| Crystal | System | Functional | Remark | Log10 of the reaction probability per collision from the gas (300 °C, if the layer doesn't block it) |
|---|---|---|---|---|
| reaction MoCp2Cl2* → Mo(cyclo[CCHCHCHCH])CpCl2* + H* on Mo(110) precovered with 9.1 CO per nm² | 1.75 nm² cell | harmonic transition-state theory on r²SCAN+rVV10//rev-vdW-DF2 | the same calculation in rev-vdW-DF2 missed its lab check on clean surfaces' barriers; any barrier to entering the layer is left out; may be too fast, as any rise to the separated fragments isn't counted | 0.0 |
| step Ru(acac)3* → Ru(CH3C(O)CHC(CH2)O)(acac)2* + H* on the (0001) face of ruthenium precovered by 5.7 CO adsorbates per nm² | 1.59 nm² cell, acac: acetylacetonate | harmonic transition-state theory on RPBE//rev-vdW-DF2 | any barrier to entering the layer is left out; may be too fast, as any rise to the separated fragments isn't counted | -33.1 |